{"compound": "m-hafnium(IV) oxide", "system": "Va_O–Sc_Hf complex, charge +2, spin 1/2, on the O site with 3 Hf at a mean 2.08 Å, about C1 symmetry, nucleus: Hf with 7 O at 2.04 to 2.26 Å, 4.61 Å from the atom with the most spin", "method": "DD-PBE0 on HSE06 geometries", "remark": "the isotropic part lacks core polarization", "¹⁷⁷Hf Fermi contact hyperfine interaction [MHz]": 3.14, "axial part (A∥ − A_iso)/2 of the ¹⁷⁷Hf hyperfine tensor [MHz]": 1.25}